- Al2 O7 Si2 (C2/c): r2SCAN+U shear modulus 88 GPa, Young's modulus 220 GPa
- As1 Na1 Te2 (C2): r2SCAN+rVV10 shear modulus 10 GPa, Young's modulus 27 GPa
- N6 Ta5 (P6₃/mcm): r²SCAN shear modulus 178.6 GPa, Young's modulus 449 GPa
- La4 O4 Se3 (Amm2): r2SCAN+rVV10 shear modulus 30 GPa, Young's modulus 81 GPa
- Be3 Cd1 S4 (R3m): r²SCAN shear modulus 44 GPa, Young's modulus 113 GPa
- CaAs2O6 (P-31m): r²SCAN shear modulus 73 GPa, Young's modulus 185 GPa
- YSiB (P-6m2): r²SCAN shear modulus 115 GPa, Young's modulus 268 GPa
- Heusler Fe₂MnGe: r²SCAN shear modulus 63 GPa, Young's modulus 163 GPa
- O7 Te3 Tl2 (P-1): r²SCAN shear modulus 15 GPa, Young's modulus 37 GPa
- C1 In1 Tm3 (Pm-3m): r²SCAN shear modulus 79 GPa, Young's modulus 184 GPa
- SrHfP2 (R-3m): r²SCAN shear modulus 58 GPa, Young's modulus 140 GPa
- RbSc(SeO3)2 (P63mc): r²SCAN shear modulus 24 GPa, Young's modulus 61 GPa